Within HSE06, the (100) surface of wurtz-stannite GaCd2AgS4 (outermost layer AgGaS2, subsurface S, from the bulk band edges) is found to have an ionisation energy of 6.62 eV.

Within r2SCAN+U, the (010) surface of Ca3Cr3P4O16 (space group P-1) (outermost layer Cr2O, subsurface 2 O, from the bulk band edges) is found to have an ionisation energy of 5.39 eV.